Calculated properties

| formula | space group | system | theory | minimum optical phonon frequency ω_min at the Γ point (imaginary modes negative) [1/cm] |
|---|---|---|---|---|
| tetragonal HgCdTe₂ | P4̄m2 | under uniaxial strain of +1% in the [100] direction | PET-MAD-S 1.6 (machine-learned potential) | 23.32 |
| tetragonal HfGeO₄ | P4̄m2 | - | MACE-MPA-0 (machine-learned potential) | 36.61 |